r2SCAN gives Ni$_6$Fe$_3$H$_8$ (C2/m) a formation energy of 0.14 eV/atom. r2SCAN predicts that Zr$_5$ScN$_8$ (C2/m) has a formation energy of -1.68 eV/atom.